Calculated properties

Compound  Symmetry  System  Method  Remark  Result
Ga2AuIrCa  P4/nmm, #129  -  DFT-r2SCAN  -  Ir-site Vzz -5.65 ×10²¹ V/m²; asymmetry parameter of the electric field gradient at Ir 0.00
monoclinic ZrO2  P21/c, #14  Ga_Zr–Ti_Zr  DFT-HSE06  some electrons of Ga_Zr(-3) may be the host's own; a level of Ga_Zr–Ti_Zr may be missing  binding energy Eb (Fermi level at the conduction band minimum, positive = bound) -0.24 eV